{"formula": "chalcopyrite AgAlS2", "case": "Sm replacing Ag", "xc": "r2SCAN with HSE06 band edges", "remark": "4f levels left out", "ε(2+/+) − Ev [eV]": 2.20, "Ec − ε(2+/+) [eV]": 0.95, "ε(+/0) − Ev [eV]": 2.74, "donor ionization energy (+/0) [eV]": 0.42}
{"formula": "triclinic Ag2PdIrF8", "sg": "No. 2", "case": "(1 1 0) slab, terminated by F over F, F and AgF", "xc": "DFT-r2SCAN", "local moment on the iridium atoms nearest the surface [Bohr magnetons]": 0.47}
{"formula": "trigonal TiCrAs2", "sg": "No. 164", "case": "(0001) slab, terminated by a half-occupied layer of Cr over As", "xc": "DFT-r2SCAN", "displacement of surface chromium atoms away from the middle of the slab [Å]": -0.15}
{"formula": "monoclinic C4H4BrCsN2O3", "sg": "No. 14", "case": "(1 0 0) slab, terminated by H over H and O, from the bulk band edges", "xc": "DFT-HSE06", "IP [eV]": 6.33}
{"formula": "MgCuP", "sg": "Pnma", "case": "(210) surface, ending in P over Mg", "xc": "DFT-r2SCAN", "displacement of surface phosphorus atoms away from the middle of the slab [Å]": 0.03}
{"formula": "monoclinic Cu2MgSiTeSe3", "sg": "No. 8", "case": "N_Te defect", "xc": "r2SCAN with HSE06 band edges", "acceptor ionization energy (0/-) [eV]": 0.08, "Ec − ε(0/-) [eV]": 1.70}
{"formula": "Mn(CO3)2", "sg": "R-3", "xc": "r2SCAN+U+rVV10", "energy above the convex hull [meV/atom]": 59, "crystal density [g cm⁻³]": 3.23}
{"formula": "Ga2Se5", "sg": "C2/m", "case": "(20-1) surface, ending in Se over Se and Ga", "xc": "r2SCAN+rVV10", "displacement of surface selenium atoms away from the middle of the slab [Å]": -0.02}
{"formula": "hexagonal Zr6SiSb2", "sg": "No. 189", "case": "(11-20) slab, terminated by Zr over 2 Zr and, on the other side, terminated by 2 Zr over SiSb2", "xc": "DFT-r2SCAN", "average surface energy of the two slab faces [J/m²]": 1.65, "average tensile surface stress (τ11 + τ22)/2 [N/m]": 1.3}
{"formula": "monoclinic W3Mo", "sg": "No. 10", "case": "(0 0 1) slab, terminated by W over W and W", "xc": "DFT-r2SCAN", "work function [eV]": 4.35}
{"formula": "CaLa2Cu2O6", "sg": "I4/mmm", "case": "neutral Cu vacancy, Cu-rich", "xc": "DFT-r2SCAN", "formation enthalpy [eV]": 1.66}
{"formula": "SrSc4O6", "sg": "Cmcm", "case": "(130) surface, ending in Sr over half a plane of O and 2 O", "xc": "DFT-r2SCAN", "surface energy σ [J/m²]": 0.92}